We ran HSE06 hybrid DFT on orthorhombic intermetallic NbCo6Ag5 in Cmmm, No. 65 (remark: doubtful) and found that its volume is 15 Å3/atom.
We ran PET-OMAD-S (machine-learned potential) on tetragonal calcium tantalum nitride (CaTaN2) in I41/amd, No. 141 and found that its volume is 12 Å3/atom.
When monoclinic indium aluminum gallium antimonide (InAl2Ga2Sb5) in Cm, No. 8 (Imm2 ordering) is calculated with PET-OMat-S (machine-learned potential), the volume is 31 Å3/atom.
We ran r2SCAN meta-GGA on CaRuO4 in I41/a (remark: not the ground state) and found that its volume is 13 Å3/atom.
We ran r2SCAN meta-GGA on tetragonal zirconium ruthenium silicide (ZrRu5Si4) in P4/mmm, No. 123 and found that its volume is 13 Å3/atom.
When MgGeTe2 in P4/mmm is calculated with GGA-PBEsol, the volume is 26 Å3/atom.
We ran GGA-PBEsol on TaTiNb4Ge4 in P4/m (+0.75% biaxial strain in the (110) plane) and found that its volume is 16 Å3/atom.
We ran r2SCAN meta-GGA on monoclinic Pb3Be3S2Se4 in Cm, No. 8 (+0.75% uniaxial deformation along [010]) and found that its volume is 25 Å3/atom.